Calculations on Mo in an interstitial position (Mo_i) in tetragonal PTO (P4mm, No. 99) with r²SCAN yield a nearest-neighbour distance d_NN of Mo (neighbour: O), charge +1 of 2.06 Å and a nearest-neighbour distance d_NN of Mo (neighbour: O), charge 0 of 2.06 Å.
Calculations on Hf0.5Zr0.5O2 (polar orthorhombic Pca2₁) doped with Lu on 6.25% of the cation sublattice and charge-balanced by vacancies on 1.56% of O sites (in-plane cell vectors of the polar phase's (111) plane scaled by -2% biaxial strain, own orientation of lowest energy, one special quasi-random Hf15Zr15Lu2O63 cell) with r²SCAN (remark: not checked against measurements) yield a min(a_pc, b_pc, c_pc) of 5.039 Å, a middle pseudocubic lattice parameter of 5.070 Å and a longest cell edge in the pseudocubic setting of 5.220 Å.